DFT results

PBE+D3 run on Tl3AsSe3 (R3m) finished: enthalpy of formation = -0.29 eV per atom
PBE+D3 run on Be2C (Fm-3m) finished: enthalpy of formation = -0.26 eV per atom [observed: formation enthalpy = -116.9 kJ/mol, or -0.4039 eV/atom (298 K)]
PBE0 run on orthorhombic ZnGeN2 (#33) finished: enthalpy of formation = -0.26 eV per atom
HSEsol run on EuCdGeSe4 (#40) finished: enthalpy of formation = -1.02 eV per atom
DFT-PBE run on Cs2HgSe2 (#55) finished: enthalpy of formation = -0.90 eV per atom
PET-OMat (a learned potential that was trained on PBE), at its own relaxed structure and not DFT's run on cubic CaTiO3 (#221) finished: enthalpy of formation = -3.07 eV per atom [observed: CaTiO3 (Pnma): formation enthalpy = -397.4 kcal/mol]
r²SCAN+U+rVV10 run on BiCu3O2(SeO3)2Cl (#59) finished: enthalpy of formation = -1.00 eV per atom
r²SCAN+D4 run on ThCr2Si2-type LaPd2As2 finished: enthalpy of formation = -1.00 eV per atom
BEEF-vdW run on Pb4V2O4(Se2O5)(SeO3)4 (#43) finished: enthalpy of formation = -1.27 eV per atom
RPBE run on Cs2NaBiCl6 (Fm-3m) finished: enthalpy of formation = -1.61 eV per atom
PBE0 run on TlCuSe2 (#122) finished: enthalpy of formation = -0.34 eV per atom [observed: formation enthalpy = -0.252 eV/atom (298 K, EMF)]
DFT-r2SCAN run on P-phase NaNbO3 (#57) finished: enthalpy of formation = -2.74 eV per atom [observed: formation enthalpy = -1315.9 kJ/mol (298 K)]
r²SCANh run on EuSe2 (#140) finished: enthalpy of formation = -1.59 eV per atom
vdW-DF2 run on rocksalt VO finished: enthalpy of formation = -1.98 eV per atom [observed: formation enthalpy = -431.8 kJ/mol (face-centred cubic, 298 K)]
BLYP run on CsLu7S11 (#64) finished: enthalpy of formation = -2.10 eV per atom
DFT-PBEsol run on FeO (Fm-3m) finished: enthalpy of formation = -0.89 eV per atom [observed: formation enthalpy = -272 kJ/mol]